Simulation summary

Calculations on a (001)-oriented Ta<sub>2</sub>NbW<sub>3</sub>Mo<sub>6</sub> surface in Immm, no. 71 (20.1 Å film) with r2SCAN yield a work function of 4.60 eV.